Ta2O5 (010) in Pmmn, no. 59, thickness t = 13.0 Å
functional: HSE06@PBE
electron affinity: 4.0 eV
experimental value: Ta2O5 (phase not stated): electron affinity 3.2 eV

tetragonal TlInSe2 in I4/mcm, (101) surface, 5.2 Å film
functional: HSE06@PBE
electron affinity: 3.0 eV

MgCO3 (110) in Pnma, no. 62, thickness t = 7.0 Å
functional: DFT-PBE
electron affinity: 2.7 eV

CdMnCl4, sheet
functional: DFT-PBEsol
electron affinity: 4.4 eV

PbGeO3 (001) in C2/m, no. 12, thickness t = 13.4 Å
functional: DFT-PBEsol
electron affinity: 4.1 eV

Ag4TiS4 in I-42m, (100) surface, 11.8 Å film
functional: DFT-PBE
electron affinity: 4.8 eV

Sn2Pt2S3Se5 in Pm, no. 6, sheet, 2-layer
functional: rev-vdW-DF2
remark: doubtful
electron affinity: 4.8 eV

rock-salt BaSe in Fm-3m, (001) surface, 6.7 Å film
functional: PBE+D3
electron affinity: 2.0 eV
experimental value: BaSe (cubic, Fm-3m): electron affinity 0.95 eV (298 K)